Formula & Functional & Separation between the metal and substrate slabs [Å] \\
\hline
Ga (010) bonded to La-ended La2SiO5 (010) (X1 oxyorthosilicate type) & r2SCAN+rVV10 & 1.85 \\
W (110) bonded to Ta2O5 (111) (B-type pentoxide type) & r2SCAN+rVV10 & 1.43 \\
Pt (111) bonded to SrF2 (110) (fluorite type) & r2SCAN+rVV10 & 2.54 \\
V (110) bonded to Ti-ended Ti2AlC (0001) (211 MAX type) & r2SCAN+rVV10 & 2.39 \\
Mg (0001) bonded to Y2SiO5 (001) (X2 oxyorthosilicate type) & r2SCAN+rVV10 & 2.25 \\
Au(001) on ZrO2(001) (tetragonal zirconia structure) & r2SCAN+rVV10 & 2.24 \\
Ag(111) on Sr-ended SrSnO3(010) (orthorhombic perovskite structure) & r2SCAN+rVV10 & 2.75 \\
Rh (001) bonded to NaCl (110) (rock salt type) & r2SCAN+rVV10 & 2.43 \\
Nb (110) bonded to LiF (001) (rock salt type) & r2SCAN+rVV10 & 2.59 \\
Pd (001) bonded to Mo2N (001) (anti-anatase type) & r2SCAN+rVV10 & 2.10 \\
Tl (0001) bonded to Al-ended LiAlO2 (101) (γ-LiAlO2 type) & r2SCAN+rVV10 & 1.85 \\
TiAl (101) bonded to HfO2 (210) (polar orthorhombic hafnia structure) & r2SCAN+rVV10 & 1.91 \\